Computed values

According to r2SCAN+rVV10, a surface Ru atom (bonded to 9 Ru, and to Cl of the adsorbate; level with the adsorbate-free surface's top heavy atom; one of 3 alike) beside adsorbed atomic Cl on pristine ruthenium (0001) substrate (at a coverage of 0.99/nm²) has a d_min(Ru–Ru) of 2.59 angstrom, a longest Ru–Ru bond of 2.73 angstrom and a substrate–adsorbate bond distance d(Ru–Cl) of 2.47 angstrom.